Relaxed structures from a DFT study of these cases:
- a layer of atomic O on the Pt(111) surface; 4.2 O atoms/nm²
- subsurface interstitial O under the Pt(111) surface
- inward diffusion of O at the Pt(111) surface
- outward diffusion of O at the Pt(111) surface
- the transition state for diffusion of O into the Pt(111) surface

They can include metastable forms, forms that only their symmetry keeps from distorting, and reference structures, such as a clean host or a free molecule. Many lattices were held, and may come from another functional. Learned potentials proposed many of the starting structures, and made any amorphous part.

A slab (2 O and 42 Pt atoms), relaxed in rev-vdW-DF2 with the first 14 atoms held:
44
Lattice="7.3901 0 0 -3.695 6.4 0 0 0 24.9" pbc="T T F"
Pt 4.223 0.61 5.5
Pt -0.528 1.524 5.5
Pt 2.111 2.438 5.5
Pt 4.751 3.352 5.5
Pt 0 4.267 5.5
Pt 2.639 5.181 5.5
Pt -2.112 6.095 5.5
Pt 5.807 0.305 7.781
Pt 1.056 1.219 7.781
Pt 3.695 2.133 7.781
Pt -1.056 3.048 7.781
Pt 1.584 3.962 7.781
Pt 4.223 4.876 7.781
Pt -0.528 5.79 7.781
Pt -1.58 4.573 10.048
Pt 0.001 0 10.062
Pt 2.634 0.914 10.054
Pt 5.28 1.83 10.058
Pt 0.529 2.745 10.052
Pt 3.168 3.66 10.051
Pt 1.053 5.49 10.054
Pt 4.234 0.612 12.33
Pt -0.533 1.528 12.344
Pt 2.112 2.431 12.318
Pt 4.743 3.359 12.324
Pt -0.009 4.266 12.32
Pt 2.641 5.192 12.332
Pt -2.113 6.101 12.339
Pt 1.037 1.24 14.631
Pt 3.677 2.112 14.604
Pt -1.076 3.071 14.618
Pt 1.58 3.969 14.566
Pt 4.247 4.883 14.625
Pt -0.534 5.793 14.607
Pt 5.812 0.282 14.661
Pt 2.718 0.992 16.946
Pt 5.258 1.848 16.893
Pt 0.575 2.674 16.877
Pt 3.159 3.674 16.856
Pt 1.096 5.544 16.94
Pt 7.282 0.031 16.962
Pt -1.652 4.493 17.01
O 0.08 4.228 18.108
O -2.14 6.182 18.099

A slab (2 O and 42 Pt atoms), relaxed in rev-vdW-DF2 with the first 14 atoms held:
44
Lattice="7.3901 0 0 -3.695 6.4 0 0 0 24.9" pbc="T T F"
Pt 4.223 0.61 5.5
Pt -0.528 1.524 5.5
Pt 2.111 2.438 5.5
Pt 4.751 3.352 5.5
Pt 0 4.267 5.5
Pt 2.639 5.181 5.5
Pt -2.112 6.095 5.5
Pt 5.807 0.305 7.781
Pt 1.056 1.219 7.781
Pt 3.695 2.133 7.781
Pt -1.056 3.048 7.781
Pt 1.584 3.962 7.781
Pt 4.223 4.876 7.781
Pt -0.528 5.79 7.781
Pt 2.639 0.916 10.051
Pt 5.279 1.829 10.05
Pt 0.526 2.743 10.051
Pt 3.167 3.656 10.05
Pt -1.585 4.573 10.05
Pt 1.055 5.486 10.068
Pt -3.695 6.399 10.051
Pt 4.22 0.607 12.34
Pt -0.54 1.516 12.317
Pt 2.107 2.453 12.318
Pt 4.749 3.354 12.322
Pt 0.002 4.269 12.341
Pt 2.636 5.185 12.34
Pt -2.1 6.092 12.317
Pt 1.052 1.221 14.561
Pt 3.691 2.127 14.592
Pt -1.052 3.052 14.592
Pt 4.213 4.883 14.592
Pt 5.804 0.32 14.65
Pt 1.591 3.956 14.65
Pt -0.544 5.786 14.651
Pt 2.656 0.906 16.95
Pt 5.277 1.759 16.921
Pt 3.1 3.693 16.921
Pt -1.528 4.611 16.922
Pt 1.051 5.488 16.912
Pt 0.522 2.769 16.951
Pt 3.671 6.389 16.951
O 4.746 3.354 18.098
O 1.052 1.222 18.211

A slab (2 O and 42 Pt atoms), relaxed in rev-vdW-DF2 with the first 14 atoms held:
44
Lattice="7.3901 0 0 -3.695 6.4 0 0 0 24.9" pbc="T T F"
Pt 4.223 0.61 5.5
Pt -0.528 1.524 5.5
Pt 2.111 2.438 5.5
Pt 4.751 3.352 5.5
Pt 0 4.267 5.5
Pt 2.639 5.181 5.5
Pt -2.112 6.095 5.5
Pt 5.807 0.305 7.781
Pt 1.056 1.219 7.781
Pt 3.695 2.133 7.781
Pt -1.056 3.048 7.781
Pt 1.584 3.962 7.781
Pt 4.223 4.876 7.781
Pt -0.528 5.79 7.781
Pt 1.057 5.481 10.045
Pt 2.63 0.909 10.062
Pt 5.28 1.828 10.05
Pt 0.529 2.745 10.055
Pt 3.176 3.649 10.054
Pt -1.581 4.575 10.063
Pt -3.687 6.394 10.051
Pt 4.211 0.602 12.302
Pt -0.52 1.529 12.307
Pt 2.111 2.424 12.333
Pt 4.744 3.336 12.35
Pt -0.013 4.262 12.334
Pt 2.642 5.161 12.293
Pt -2.125 6.081 12.372
Pt 5.818 0.294 14.5
Pt 3.646 2.091 14.647
Pt -1.109 3.065 14.645
Pt 1.55 3.936 14.587
Pt -0.551 5.771 14.638
Pt 1.007 1.187 14.657
Pt 4.185 4.869 14.674
O 5.791 0.251 16.601
Pt 0.393 2.617 16.937
Pt 3.024 3.711 16.929
Pt 2.73 0.989 16.979
Pt 5.113 2.09 17.048
Pt 0.815 5.173 17.005
Pt -1.657 4.516 17.139
Pt -3.569 6.372 17.475
O -1.836 6.157 18.369

A slab (2 O and 42 Pt atoms), relaxed in rev-vdW-DF2 with the first 14 atoms held:
44
Lattice="7.3901 0 0 -3.695 6.4 0 0 0 24.9" pbc="T T F"
Pt 4.223 0.61 5.5
Pt -0.528 1.524 5.5
Pt 2.111 2.438 5.5
Pt 4.751 3.352 5.5
Pt 0 4.267 5.5
Pt 2.639 5.181 5.5
Pt -2.112 6.095 5.5
Pt 5.807 0.305 7.781
Pt 1.056 1.219 7.781
Pt 3.695 2.133 7.781
Pt -1.056 3.048 7.781
Pt 1.584 3.962 7.781
Pt 4.223 4.876 7.781
Pt -0.528 5.79 7.781
Pt 3.115 3.641 10.025
Pt 1.076 5.541 10.027
Pt -3.656 6.354 10.032
Pt 2.639 0.909 10.087
Pt 5.285 1.84 10.085
Pt 0.512 2.738 10.069
Pt -1.571 4.558 10.073
Pt -0.428 1.304 12.311
Pt 4.531 3.378 12.308
Pt 0.151 4.434 12.287
Pt 2.649 5.177 12.336
Pt 4.27 0.69 12.409
Pt 2.045 2.404 12.372
Pt -2.033 6.019 12.394
O -1.045 3.04 13.092
Pt 1.091 1.194 14.71
Pt 1.62 3.945 14.67
Pt 4.277 4.824 14.698
Pt -0.469 5.761 14.718
Pt 5.887 0.302 14.754
Pt 3.717 2.089 14.765
Pt -1.017 3.047 15.118
Pt 3.222 3.644 17.009
Pt 1.131 5.459 17.005
Pt 7.372 0.014 17.054
Pt 2.733 0.966 17.101
Pt 5.296 1.792 17.214
Pt 0.644 2.759 17.167
Pt -1.496 4.513 17.254
O -2.093 6.147 18.296

A slab (2 O and 42 Pt atoms), relaxed in rev-vdW-DF2 with the first 14 atoms held:
44
Lattice="7.3901 0 0 -3.695 6.4 0 0 0 24.9" pbc="T T F"
Pt 4.223 0.61 5.5
Pt -0.528 1.524 5.5
Pt 2.111 2.438 5.5
Pt 4.751 3.352 5.5
Pt 0 4.267 5.5
Pt 2.639 5.181 5.5
Pt -2.112 6.095 5.5
Pt 5.807 0.305 7.781
Pt 1.056 1.219 7.781
Pt 3.695 2.133 7.781
Pt -1.056 3.048 7.781
Pt 1.584 3.962 7.781
Pt 4.223 4.876 7.781
Pt -0.528 5.79 7.781
Pt 2.653 0.965 10.03
Pt 5.31 1.791 10.034
Pt 1.004 5.476 10.028
Pt 0.525 2.743 10.081
Pt 3.179 3.674 10.074
Pt -1.599 4.578 10.074
Pt -3.688 6.387 10.074
Pt 4.22 0.613 12.345
Pt 4.835 3.146 12.317
Pt 2.414 5.214 12.303
Pt -1.978 6.277 12.312
Pt -0.477 1.458 12.381
Pt 2.144 2.522 12.37
Pt -0.093 4.241 12.37
O 4.219 4.879 13.124
Pt 5.806 0.284 14.717
Pt 1.039 1.203 14.702
Pt 3.645 2.12 14.747
Pt -1.128 3.039 14.713
Pt 1.545 3.963 14.672
Pt -0.568 5.774 14.69
Pt 4.194 4.887 15.142
Pt 2.645 0.951 17.04
Pt 5.22 1.795 17.034
Pt 0.464 2.691 16.973
Pt 0.991 5.434 16.976
Pt 3.041 3.6 17.181
Pt 7.172 0 17.307
Pt -1.559 4.403 17.276
O -2.129 6.103 18.236

A slab (2 O and 42 Pt atoms), relaxed in rev-vdW-DF2 with the first 14 atoms held:
44
Lattice="7.3901 0 0 -3.695 6.4 0 0 0 24.9" pbc="T T F"
Pt 4.223 0.61 5.5
Pt -0.528 1.524 5.5
Pt 2.111 2.438 5.5
Pt 4.751 3.352 5.5
Pt 0 4.267 5.5
Pt 2.639 5.181 5.5
Pt -2.112 6.095 5.5
Pt 5.807 0.305 7.781
Pt 1.056 1.219 7.781
Pt 3.695 2.133 7.781
Pt -1.056 3.048 7.781
Pt 1.584 3.962 7.781
Pt 4.223 4.876 7.781
Pt -0.528 5.79 7.781
Pt 2.641 0.883 10.037
Pt 0.499 2.744 10.036
Pt 3.174 3.664 10.03
Pt 0.001 0.002 10.073
Pt 5.262 1.823 10.07
Pt -1.583 4.56 10.065
Pt 1.059 5.481 10.076
Pt 2.104 2.431 12.199
Pt 2.656 5.206 12.345
Pt 4.243 0.655 12.382
Pt -0.493 1.568 12.378
Pt 4.773 3.367 12.364
Pt 0.014 4.31 12.38
Pt -2.097 6.137 12.372
O 2.045 2.369 14.26
Pt 4.319 4.984 14.613
Pt 5.99 0.486 14.662
Pt 1.604 4.317 14.709
Pt -0.482 6.016 14.722
Pt 4.028 2.242 14.804
Pt -0.891 3.239 14.775
Pt 1.012 1.099 15.524
Pt 3.439 3.951 16.988
Pt 1.299 5.863 17.023
Pt 5.654 2.098 17.15
Pt 0.841 3.163 17.122
Pt -1.304 4.777 17.064
Pt 3.054 1.344 17.236
Pt 0.028 0.118 17.654
O -1.743 6.366 18.295

A slab (2 O and 42 Pt atoms), relaxed in rev-vdW-DF2 with the first 14 atoms held:
44
Lattice="7.3901 0 0 -3.695 6.4 0 0 0 24.9" pbc="T T F"
Pt 4.223 0.61 5.5
Pt -0.528 1.524 5.5
Pt 2.111 2.438 5.5
Pt 4.751 3.352 5.5
Pt 0 4.267 5.5
Pt 2.639 5.181 5.5
Pt -2.112 6.095 5.5
Pt 5.807 0.305 7.781
Pt 1.056 1.219 7.781
Pt 3.695 2.133 7.781
Pt -1.056 3.048 7.781
Pt 1.584 3.962 7.781
Pt 4.223 4.876 7.781
Pt -0.528 5.79 7.781
Pt 0.523 2.74 10.048
Pt 3.173 3.655 10.048
Pt 1.056 5.492 10.048
Pt 0.005 0.002 10.054
Pt 2.639 0.91 10.054
Pt 5.279 1.828 10.073
Pt -1.587 4.574 10.054
Pt 2.121 2.429 12.295
Pt -0.009 4.263 12.295
Pt 2.643 5.192 12.296
Pt -2.11 6.094 12.343
Pt 4.23 0.608 12.353
Pt -0.529 1.529 12.351
Pt 4.747 3.347 12.352
Pt 1.585 3.959 14.509
Pt 1.054 1.228 14.614
Pt 4.214 4.862 14.615
Pt -0.516 5.782 14.614
Pt 5.842 0.301 14.652
Pt 3.68 2.099 14.652
Pt -1.072 3.072 14.65
O 1.584 3.953 16.653
Pt 2.601 1.062 16.984
Pt 5.279 1.819 17.039
Pt 0.313 2.479 17.048
Pt 3.496 3.59 17.05
Pt -1.43 4.517 16.984
Pt 0.941 5.79 17.049
Pt 3.579 6.28 16.985
O -2.111 6.086 18.122

A slab (2 O and 42 Pt atoms), relaxed in rev-vdW-DF2 with the first 14 atoms held:
44
Lattice="7.3901 0 0 -3.695 6.4 0 0 0 24.9" pbc="T T F"
Pt 4.223 0.61 5.5
Pt -0.528 1.524 5.5
Pt 2.111 2.438 5.5
Pt 4.751 3.352 5.5
Pt 0 4.267 5.5
Pt 2.639 5.181 5.5
Pt -2.112 6.095 5.5
Pt 5.807 0.305 7.781
Pt 1.056 1.219 7.781
Pt 3.695 2.133 7.781
Pt -1.056 3.048 7.781
Pt 1.584 3.962 7.781
Pt 4.223 4.876 7.781
Pt -0.528 5.79 7.781
Pt 2.628 0.912 10.051
Pt 5.276 1.827 10.052
Pt 0.517 2.743 10.059
Pt 3.163 3.661 10.054
Pt -1.585 4.58 10.056
Pt 1.056 5.484 10.05
Pt 3.69 6.399 10.056
Pt 4.2 0.614 12.31
Pt -0.542 1.528 12.342
Pt 2.101 2.447 12.319
Pt 4.74 3.351 12.322
Pt -0.018 4.262 12.333
Pt 2.622 5.181 12.34
Pt -2.136 6.095 12.347
Pt 5.812 0.299 14.606
Pt 1.014 1.19 14.625
Pt 3.656 2.157 14.598
Pt -1.113 3.046 14.64
Pt 1.538 3.954 14.629
Pt 4.199 4.915 14.645
Pt -0.536 5.792 14.591
Pt 2.69 1.046 16.836
Pt 5.305 1.827 16.901
Pt 0.56 2.639 16.896
Pt 3.224 3.765 16.896
Pt -1.52 4.454 16.905
Pt 1.058 5.417 16.864
Pt 7.233 0.017 17.948
O -1.946 6.086 18.037
O 5.339 0.344 18.329

A slab (2 O and 42 Pt atoms), relaxed in rev-vdW-DF2 with the first 14 atoms held:
44
Lattice="7.3901 0 0 -3.695 6.4 0 0 0 24.9" pbc="T T F"
Pt 4.223 0.61 5.5
Pt -0.528 1.524 5.5
Pt 2.111 2.438 5.5
Pt 4.751 3.352 5.5
Pt 0 4.267 5.5
Pt 2.639 5.181 5.5
Pt -2.112 6.095 5.5
Pt 5.807 0.305 7.781
Pt 1.056 1.219 7.781
Pt 3.695 2.133 7.781
Pt -1.056 3.048 7.781
Pt 1.584 3.962 7.781
Pt 4.223 4.876 7.781
Pt -0.528 5.79 7.781
Pt 2.64 0.914 10.044
Pt 3.692 6.39 10.05
Pt 5.278 1.828 10.054
Pt 0.53 2.739 10.053
Pt 3.171 3.659 10.055
Pt -1.579 4.571 10.059
Pt 1.062 5.482 10.052
Pt 4.216 0.562 12.344
Pt -0.534 1.523 12.348
Pt 2.162 2.431 12.343
Pt -2.126 6.119 12.341
Pt 4.781 3.345 12.374
Pt 0.01 4.24 12.362
Pt 2.649 5.171 12.38
Pt 5.135 1.7 14.632
Pt 0.695 2.718 14.62
Pt -1.677 4.734 14.641
Pt 7.315 0.064 14.703
Pt 2.603 0.915 14.703
Pt 3.192 3.696 14.696
Pt 1.011 5.419 14.703
O -1.059 3.047 15.525
Pt 5.623 0.37 17.027
Pt 3.551 2.181 17.005
Pt 4.069 4.925 17.043
Pt -0.676 5.796 17.032
Pt 0.937 1.172 17.1
Pt 1.495 4.08 17.136
Pt -1.528 3.139 17.816
O 0.396 2.766 18.239

A slab (2 O and 42 Pt atoms), relaxed in rev-vdW-DF2 with the first 14 atoms held:
44
Lattice="7.3901 0 0 -3.695 6.4 0 0 0 24.9" pbc="T T F"
Pt 4.223 0.61 5.5
Pt -0.528 1.524 5.5
Pt 2.111 2.438 5.5
Pt 4.751 3.352 5.5
Pt 0 4.267 5.5
Pt 2.639 5.181 5.5
Pt -2.112 6.095 5.5
Pt 5.807 0.305 7.781
Pt 1.056 1.219 7.781
Pt 3.695 2.133 7.781
Pt -1.056 3.048 7.781
Pt 1.584 3.962 7.781
Pt 4.223 4.876 7.781
Pt -0.528 5.79 7.781
Pt 1.056 5.484 10.045
Pt 2.631 0.912 10.061
Pt 5.279 1.831 10.051
Pt 0.528 2.746 10.054
Pt 3.175 3.652 10.054
Pt -1.582 4.577 10.061
Pt -3.689 6.397 10.051
Pt 4.21 0.608 12.302
Pt -0.525 1.534 12.311
Pt 2.109 2.43 12.332
Pt -0.017 4.264 12.331
Pt 2.637 5.166 12.294
Pt 4.741 3.341 12.351
Pt -2.128 6.088 12.364
Pt 5.812 0.302 14.508
Pt -1.118 3.068 14.647
Pt 1.541 3.938 14.586
Pt -0.555 5.779 14.624
Pt 1.004 1.189 14.651
Pt 3.641 2.095 14.653
Pt 4.17 4.875 14.663
O 5.785 0.252 16.613
Pt 0.405 2.61 16.927
Pt 3.023 3.703 16.927
Pt 2.726 0.974 16.977
Pt 0.817 5.17 17
Pt 5.121 2.089 17.065
Pt -1.665 4.531 17.073
Pt -3.578 6.373 17.49
O -1.842 6.132 18.366

A slab (2 O and 42 Pt atoms), relaxed in rev-vdW-DF2 with the first 14 atoms held:
44
Lattice="7.3901 0 0 -3.695 6.4 0 0 0 24.9" pbc="T T F"
Pt 4.223 0.61 5.5
Pt -0.528 1.524 5.5
Pt 2.111 2.438 5.5
Pt 4.751 3.352 5.5
Pt 0 4.267 5.5
Pt 2.639 5.181 5.5
Pt -2.112 6.095 5.5
Pt 5.807 0.305 7.781
Pt 1.056 1.219 7.781
Pt 3.695 2.133 7.781
Pt -1.056 3.048 7.781
Pt 1.584 3.962 7.781
Pt 4.223 4.876 7.781
Pt -0.528 5.79 7.781
Pt 5.248 1.834 10.02
Pt 0.554 2.764 10.009
Pt 3.707 6.363 10.015
Pt 2.636 0.905 10.087
Pt 3.175 3.656 10.082
Pt -1.569 4.568 10.09
Pt 1.059 5.493 10.097
Pt -0.515 1.512 12.117
Pt 4.259 0.615 12.421
Pt 2.146 2.423 12.363
Pt 4.771 3.361 12.398
Pt 0.008 4.252 12.392
Pt 2.632 5.193 12.398
Pt -2.092 6.101 12.392
O -0.49 1.512 14.153
Pt 1.598 3.881 14.676
Pt 4.203 4.964 14.706
Pt 1.381 1.18 14.783
Pt 3.835 2.137 14.757
Pt -1.124 3.319 14.797
Pt -0.454 5.803 14.774
Pt 5.727 0.118 14.955
Pt 0.569 2.755 16.987
Pt 3.204 3.684 16.991
Pt 7.338 0.038 17.117
Pt 5.35 1.901 17.085
Pt 2.806 1.031 17.197
Pt -1.534 4.585 17.173
Pt 1.083 5.419 17.175
O -2.087 6.194 18.294
